Calculated properties

At the DFT-PBEsol level, a (112̄0) slab of CsNdTe₂ in R3̄m, No. 166 (4.6 Å thin film) (remark: not the ground state) shows a calculated band gap of 0.00 eV.